[r2SCAN + harmonic transition-state theory] Si dangling bond backed by two O and one Si near the SiO₂/Si(001) interface (model 2), 0.9 Å into the amorphous SiO2 from interface 1, total charge +1, reaction: Si-H → bare Si + H in a nearby bond (remark: one path at one site in one model; only H's modes are counted; no tunnelling; the same calculation in HSE06 missed its lab check): k_H/k_D for the reverse reaction at 125 °C = 2.4, k_H/k_D for the reverse reaction at 400 °C = 1.8